{"compound": "Br₆Si₄Te", "space_group": "I4̄", "method": "r²SCAN+rVV10", "volume per atom [Å³/atom]": 37.9}
{"compound": "Cu₁₄MgO₁₆(001) surface", "space_group": "P1", "method": "r²SCAN+U+rVV10", "specific surface energy [J m⁻²]": 0.40}
{"compound": "STa₇", "space_group": "P4/nmm", "method": "r²SCAN+rVV10", "formation energy per atom [eV/atom]": -0.27}
{"compound": "B₂CrNb₂", "space_group": "P4/mbm", "method": "r2SCAN meta-GGA", "remark": "the magnetic order is undecided", "total magnetic moment per atom [μ_B/atom]": 0.03}
{"compound": "2H-SnS2", "space_group": "P-3m1", "method": "r²SCAN+rVV10", "energy barrier for interlayer sliding [meV/Å^2]": 1.72, "sliding barrier ΔE_slide (larger value if there are two inequivalent gaps) [meV/Å^2]": 1.72}
{"compound": "BaKO₁₂SrTi₄Y", "space_group": "P2/c", "method": "HSE06 hybrid DFT", "total magnetic moment per atom [μ_B/atom]": 0.00}
{"compound": "Nb₁₉O₄₉Rb₄", "space_group": "Immm", "method": "r2SCAN meta-GGA", "volume per atom [Å³/atom]": 15.3}
{"compound": "CuSe₃₆Zn₃₆", "space_group": "P3m1", "method": "r2SCAN meta-GGA", "volume per atom [Å³/atom]": 22.6}
{"compound": "La2BN3", "space_group": "C2/m", "method": "GGA-PBEsol", "total magnetic moment per atom [μ_B/atom]": 0.00}
{"compound": "Ca11Al14O32", "space_group": "C2", "method": "r2SCAN meta-GGA", "density [g/cm^3]": 2.56, "ΔE vs. competing phases [meV atom⁻¹]": 14, "cohesive energy per atom [eV/atom]": 6.18}
{"compound": "CaF₂O₄Rb₂Te", "space_group": "I4/mmm", "method": "r2SCAN meta-GGA", "calculated min. direct gap [eV]": 2.70}
{"compound": "BaO₂Rb₂", "space_group": "P3̄m1", "method": "r2SCAN meta-GGA", "bulk elastic modulus [GPa]": 12}